* rock salt barium telluride in Fm-3m, Sb_{Te} defect: r²SCAN+rVV10 with HSE06 band edges number of singly occupied orbitals in the +1 charge state 2, number of singly occupied orbitals in the 0 charge state 1, number of singly occupied orbitals in the -1 charge state 0.00
* InBiBa2Se5 in Cmc21, Sn_{Bi} defect, Δμ at the growth limit of lowest defect ΔH_f: r²SCAN+rVV10 with HSE06 band edges formation energy E_f of the defect with charge +1 for a Fermi level at the top of the valence band -0.57 eV, formation energy E_f of the defect with charge 0 for a Fermi level at the top of the valence band 0.37 eV, formation energy E_f of the defect with charge -1 for a Fermi level at the top of the valence band 1.35 eV